{"formula": "Zr2Mo2Si", "sg": "P-1", "xc": "r2SCAN", "volume [Å³ per atom]": 18.0}
{"formula": "Ba5Fe8Ru2As10", "sg": "I4/m", "xc": "r2SCAN", "net moment [μB per atom]": 0.00}
{"formula": "yttrium molybdenum iron silicide Y4MoFe7Si8", "sg": "C2", "xc": "r2SCAN", "energy of formation [eV per atom]": -0.56}
{"formula": "TcTe2O6", "sg": "P4bm", "xc": "r2SCAN", "bulk modulus [GPa]": 65}